DFT results

Q: What does DFT-HSE06 give for LiNbO3-type zinc metastannate?
A: The calculated E$_{gap}$ is 3.20 eV.
As measured, ZnSnO3 (R3c) has a band gap of 3.4 eV.

Q: What does HISS give for the (100) surface plane of strontium peroxide (space group Immm) (18.9 Å film)?
A: The calculated E$_{gap}$ is 4.12 eV.

Task: estimate the N12 result for Al2 Co2 Ir1 Pt1 Ti2 (space group P$\bar{4}$m2).
Answer: calculated E$_{gap}$ 0.00 eV

Q: What does DFT-r2SCAN give for a (010) film of B3 W4 (about 8 Å thick, with Mo for the outermost W)?
A: The calculated E$_{gap}$ is 0.00 eV.

Q: What does HSE12s give for the (100) surface plane of Al1 As2 B2 P1 (space group Imm2) (3.5 Å film)?
A: The calculated E$_{gap}$ is 2.22 eV.

Q: What does DFT-HSE06 give for Cd2HgZnTe4 (space group P1)?
A: The calculated E$_{gap}$ is 1.14 eV.

Task: estimate the PBEsol+DMFT result for Ni1 Pd2 Te6 (space group P$\bar{3}$1m).
Answer: calculated E$_{gap}$ 0.00 eV

Task: estimate the DFT-r2SCAN result for Al3 Ga1 Pd2 Pt2 Zr4 (space group Imm2).
Answer: calculated E$_{gap}$ 0.00 eV